formula; space group; system; method; remark; surface formation energy [J/m2]
(201)-oriented Sr3NiZn2 surface; Pnma; -; r²SCAN+rVV10; -; 0.62
(211)-oriented Zn2V2O7 surface; Fd-3m; -; DFT-r2SCAN; perhaps lowered by a distortion; 0.50
(041)-oriented Ti2Zn5Ge surface; Pbam; -; DFT-r2SCAN; -; 1.64
(30-2)-oriented Hg2Cd2ZnTe5 surface; C2; -; DFT-r2SCAN; -; 0.23
(201)-oriented BaPtAuSn2 surface; P4/nmm; -; DFT-r2SCAN; -; 0.79
(10-11)-oriented Zr4Ti3 surface; P63/m; -; DFT-r2SCAN; -; 1.97
(001)-oriented Cd2Sn2SbP3 surface; C2; -; r²SCAN+rVV10; -; 0.68
(211)-oriented chalcopyrite AgGaSe2 surface; -; -; DFT-r2SCAN; -; 0.45
(102)-oriented Mg16TiSn7Ge8P32 surface; I-4; -; DFT-r2SCAN; -; 0.84
(010)-oriented Zn3Se2S surface; Cc; -; DFT-r2SCAN; -; 0.45
(201)-oriented Ti4N surface; Cmmm; -; r²SCAN+rVV10; -; 2.31
(11-28)-oriented LuNiP surface; P63/mmc; spin polarization neglected; DFT-r2SCAN; -; 1.66
(112)-oriented Ru3Ir5 surface; I-4m2; -; DFT-r2SCAN; -; 2.99
(110)-oriented Y8RhPd8Bi7 surface; F-43m; -; DFT-r2SCAN; -; 1.06
(102)-oriented MgCdSi2P4 surface; I-4; -; DFT-r2SCAN; -; 0.88
Ni15PdSi8O32; C2/m; (001) surface; r²SCAN+U; -; 1.74
(123)-oriented AgCuCdSnSe4 surface; I-4; -; r²SCAN+rVV10; -; 0.55
(21-30)-oriented TbCd3 surface; P63/mmc; -; DFT-r2SCAN; -; 0.97
La13Ga2; P-1; (110) surface; DFT-r2SCAN; -; 0.78
Zr5Hg3; I4/mcm; (101) surface; DFT-r2SCAN; -; 1.49
(100)-oriented AgAlSiSe4 surface; I-4; differently terminated; r²SCAN+rVV10; -; 0.77
(101)-oriented RbZn4(BO3)3 surface; P2/c; -; DFT-r2SCAN; -; 0.83
(010)-oriented In2Ti2O7 surface; C2/m; -; DFT-r2SCAN; -; 1.17
(20-23)-oriented Li4Ag4In surface; P-3m1; -; DFT-r2SCAN; -; 0.79
(102)-oriented La2Mn3ZnGe4 surface; P-4m2; -; DFT-r2SCAN; -; 1.14
(211)-oriented Al3Si surface; Pm-3m; -; DFT-r2SCAN; -; 0.80
(012)-oriented Ba7Sr5Mo4N16 surface; P21; -; DFT-r2SCAN; -; 0.67
(10-1)-oriented HgXe7I8F56 surface; C2/m; -; r²SCAN+rVV10; -; 0.24
(310)-oriented BiAsO4 surface; I41/amd; -; DFT-r2SCAN; -; 0.55
Mg15MoSi16O48; Cm; (11-1) surface; DFT-r2SCAN; -; 0.79
Co4GaGe3; R3; (01-12) surface; DFT-r2SCAN; -; 1.41
(041)-oriented Ca2InN surface; Cmcm; -; DFT (LDA); -; 0.91